Calculated properties

Task: estimate the r²SCAN+rVV10 result for the band of the Mo-O stretch of O bonded to Mo (one mode per cell) at the reacting site after the step O-H* + MoOCl4 → O-MoOCl3* + HCl on hydroxylated α-Al2O3(0001), with 15.3 bridging OH per nm² (1.4 nm² cell) (remark: the product may have lower forms).
Answer: bond length averaged over the stretching bonds 1.666 Å and Cartesian harmonic force constant k coupling the two atoms along their bond 49.4 eV/Å²

Task: estimate the PBEsol result for tetragonal (P42/nmc) Hf0.5Zr0.5O2 with Bi on 12.5% of the cation sites and compensating vacancies on 3.12% of the O sites (stress-free, one quasi-random Hf14Zr14Bi4O62 cell) (remark: the same calculation in r2SCAN+rVV10 missed its lab check; the tetragonal cell is distorted, and is tetragonal only on average).
Answer: mean static relative permittivity at constant strain 39.1, minimum principal static dielectric constant (clamped, constant strain) 25.1, median principal value of the static relative permittivity tensor, constant strain 39.2 and ε_max^S (static, largest principal value) 53.0

Task: estimate the r2SCAN result for an O atom (bonded to 1 In and 2 Ga; 2.32 Å from the defect) at interstitial H (charge +1; as a hydroxyl; nearest metals Ga at 2.4 Å, Zn at 2.5 Å, Zn at 2.7 Å, Zn at 2.8 Å and Ga at 3.0 Å) in non-crystalline InGaZnO4 (remark: not checked against measurements; a learned potential made the glass; without the cell's charged background, about 0.2 eV higher per unit of positive charge; with the core hole its sign may differ).
Answer: ΔEB(O 1s, initial state) with respect to the pristine-film O average 0.30 eV and O 1s binding energy shift in the initial-state approximation, relative to the same atom without the defect 0.17 eV

Q: What does PBE0-D3(BJ)//ωB97X-D3(BJ) give for F⁻ formation from gaseous TiF2(NH2) by electron-induced ion-pair dissociation, leaving TiF(NH2)⁺ (remark: not checked against measurements)?
A: The thermochemical threshold at 0 K is 10.16 eV.

Task: estimate the RPBE//r²SCAN+rVV10 result for the reaction Hf(hfac)* + F* + Hhfac(g) → Hf(hfac)2* + HF(g) at a top Hf atom (originally bonded to 6 F) on HfF4(100) (1.52 nm² cell) (remark: not checked against measurements; a state may be metastable; crowded by its periodic images).
Answer: ΔE of ligand uptake 1.44 eV

Q: What does rev-vdW-DF2 give for the band of the symmetric C-H stretch of CH3 bonded to O (3 modes per cell) at the reacting site after the step O-H* + Hf(OMe)4 → O-Hf(OMe)3* + MeOH on alpha-cristobalite SiO2 (101) surface carrying 4.9 × 10¹⁴ single silanols/cm² (1.6 nm² cell) (remark: not checked against measurements; the product may have lower forms)?
A: The infrared intensity per cell for polarization perpendicular to the surface is 88 km/mol.

Task: estimate the r²SCAN+rVV10 result for 1-hexene adsorbed on amorphous HfO2 with 6.7 OH per 100 Å² of surface (1.19 nm² cell) (remark: one patch of a glass that a learned potential made).
Answer: shift in the slab cell's dipole moment caused by adsorption (positive end towards vacuum counted as positive) -0.02 e Å, ZPE correction to E_ads 0.03 eV and entropy change upon adsorption within the harmonic approximation, T = 250 °C, p = 1 bar -168 J/(mol K)

Q: What does RPBE//rev-vdW-DF2 give for SiFI3* → SiFI2* + I* on the Si-terminated CoSi2(111) surface?
A: The transition-state energy relative to the gas-phase reactant is 0.87 eV.

Task: estimate the transition-state theory on HSE06-D3(BJ)//r²SCAN+rVV10 result for the reaction O-H* + Hf(MeCp)2Me(OMe) → O-Hf(MeCp)2Me* + MeOH (Hf(MeCp)2Me(OMe) = methoxo(methyl)bis(methylcyclopentadienyl)hafnium) on amorphous TiO2 with 4.1 OH per 100 Å² of surface (1.46 nm² cell, gas at 10 Pa) (remark: r2SCAN+rVV10 missed its lab check on sticking probabilities; one patch of a glass that a learned potential made; with estimated vibrations).
Answer: log10(r_net / s⁻¹) per site at 150 °C, competing reactions neglected 4.1, log10(r_net / s⁻¹) per site at 250 °C, competing reactions neglected 4.1, log10(r_net / s⁻¹) per site at 350 °C, competing reactions neglected 4.0 and log10(r_net / s⁻¹) per site at 450 °C, competing reactions neglected 4.0

Q: What does ωB97X-D3(BJ) give for gaseous BF(OH2)⁺ (doublet, cation of: aquafluoroboron)?
A: The zero-point energy correction is 0.832 eV, the smallest harmonic wavenumber is 348 cm⁻¹ and the harmonic wavenumber of the highest-frequency mode is 3718 cm⁻¹.

Task: estimate the DD-PBE0 on HSE06 geometries result for In on Si's site next to a vacancy of Si in diamond cubic Si in Fd-3m (charge -2, spin 1/2, about C2h symmetry, nucleus: Si with 3 Si at 2.34 to 2.39 Å and 1 In at 2.83 Å, with the most spin, mean of 4 alike).
Answer: N↑ − N↓ in the atom's Voronoi cell 0.139 electrons

Q: What does PBE0-D3(BJ)//ωB97X-D3(BJ) give for the gas-phase dissociative electron attachment e⁻ + 4-NCC6H4NH2 → C7H5N2 (SMILES N#Cc1ccc([NH])cc1) + H⁻ (parent molecule: 4-aminobenzonitrile) (remark: not checked against measurements)?
A: The thermochemical threshold at 0 K is 3.31 eV.

Task: estimate the ωB97M-V/C-PCM//B3LYP-D4 result for the Si–H bond-breaking reaction of the model silicon cluster Si(SiH3)2F-H with OH⁻ in water (3 further explicit waters, etchant at 1 mol/L, associative path) (remark: this method missed its lab check; the change with temperature is unreliable).
Answer: per-bond log10 TST rate (rate in s⁻¹) for 1 M etchant at T = 80 °C 5.5

Q: What does r²SCAN+rVV10 give for NbCl5 on the bare rhodium (111) surface (coverage 1.01 per nm², reacted: split into NbCl4 (on Rh) and Cl (on Rh), 1 Nb-Cl bond opened) (remark: this method missed its lab check; other products may be lower)?
A: The reactive adsorption energy from the gas (negative if exothermic) is -4.41 eV.

Q: What does HSE06 ΔSCF on r²SCAN+rVV10 geometries give for a C atom (in C4H11NSi; bonded to 2 H, N and C) of the adsorbed product of the step N-SiH2(NEt2)* + H → N-SiH2(NEtCHMe)* + H2 (earlier: SiH2(NEt2)2 binds at N-H and loses NEt2 as HNEt2) on β-Si3N4 (0001) with surface densities of 6.0 nm⁻² for NH2 and 6.0 nm⁻² for NH (coverage 0.67 per nm²) (remark: not checked against measurements; the product may have lower forms)?
A: The core-level C 1s binding-energy shift (relative to C bonded to 2 H, N and C in gaseous SiH2(NEt2)2) is -1.13 eV.

Q: What does r2SCAN give for an O atom (bonded to 1 In, 2 Ga and 1 Zn; 2.84 Å from the defect) at an O vacancy holding two H (charge +2; as one H on metal and a hydroxyl; the missing O was bonded to 2 In, 1 Ga and 1 Zn; nearest metals Ga at 1.9 Å, Zn at 2.4 Å, In at 2.7 Å, In at 3.0 Å and In at 3.7 Å) in amorphous In-Ga-Zn oxide (In:Ga:Zn = 3:2:1) (remark: not checked against measurements; a learned potential made the glass; without the cell's charged background, about 0.2 eV higher per unit of positive charge; with the core hole its sign may differ)?
A: The ΔEB(O 1s, initial state) with respect to the pristine-film O average is 1.50 eV and the O 1s binding energy shift in the initial-state approximation, relative to the same atom without the defect is 0.38 eV.

Task: estimate the r²SCAN+rVV10 result for one NH3 molecule in BPSG oxide with atomic ratios B/Si = 3/14 and P/Si = 2/14 (simulation cell Si28B6P4O75) (at one cell's lowest site, centred 2.17 Å from the nearest atom of the undisturbed glass, closest contact N to B 1.67 Å) (remark: not checked against measurements; the glass is a bond-switching model).
Answer: solution energy E_sol (gas-phase reference, negative = bound) -1.04 eV and zero-point vibrational energy (ZPVE) correction to the solution energy 0.17 eV

Q: What does RPBE//rev-vdW-DF2 give for SiF2I surface species on an MoSi2(112) slab (tetragonal, Si-terminated) (remark: the same calculation in rev-vdW-DF2 missed its lab check; some starts fell apart, so it may be short-lived)?
A: The formation energy referenced to gas-phase HF, SiH4, HI and H2 is -3.33 eV.

Task: estimate the r²SCAN+rVV10//rev-vdW-DF2 result for HI_ads → H_ads + I_ads on Al3Ta(110), Al-terminated (remark: not checked against measurements).
Answer: ΔE of reaction with adsorbates at infinite separation -1.46 eV

Q: What does r²SCAN ΔSCF on HSE06 geometries give for a Ga atom (bonded to 5 O at 1.84 to 2.01 Å; 4.6 Å into the amorphous InGaZn4O7 from the interface) in a stack of amorphous Al2O3 on an amorphous InGaZn4O7 substrate (remark: atoms' shifts narrowly missed their lab check; one small model of the interface)?
A: The Ga 2p binding energy shift relative to the average inside the amorphous InGaZn4O7 is -0.11 eV.

Task: estimate the ωB97M-V/SMD//B3LYP-D4 result for the second transition state in the aqueous cleavage of the Si-O bond of Si(OH)3-OTi(OH)3 (a cluster model of a silicate of Ti) by HF (3 further explicit waters, etchant at 1 mol/L, associative path; at this point: H transfer).
Answer: WBI of the Si–O bond to the leaving group 0.46, IAO partial charge of the central Si 1.91 e and IAO partial charge of the leaving oxygen atom -0.83 e

Task: estimate the r²SCAN+rVV10//rev-vdW-DF2 result for dissociation of adsorbed WBr5 into WBr4* and Br* on Si-terminated t-WSi2(112) (tetragonal) (remark: the same calculation in rev-vdW-DF2 missed its lab check; the barrier may be too low, as DFT didn't follow the whole path).
Answer: energy barrier for the surface reaction from the adsorbed initial state 0.09 eV and transition-state energy relative to the gas-phase reactant -3.66 eV

Q: What does ωB97M(2)//PBE0-D3(BJ) give for the gas-phase reaction HfCl3(OiPr) → HfCl3(OH) + propene (remark: not checked against measurements)?
A: The reaction enthalpy ΔHr at T = 298 K is 83.7 kJ mol⁻¹.

Q: What does RPBE on rescaled r²SCAN geometries give for an extra O atom in amorphous MoN (in one cell, at the most stable site, with nearby atoms Mo 2.10, Mo 2.12, Mo 2.21, Mo 2.25, Mo 2.37 Å away, without zero-point energy) (remark: not checked against measurements; a most stable site has a host atom moved to another place, and a lower one may have been missed; a learned potential made the glass)?
A: The lowest site solution energy per atom referenced to gaseous O2 in its triplet state is -2.33 eV.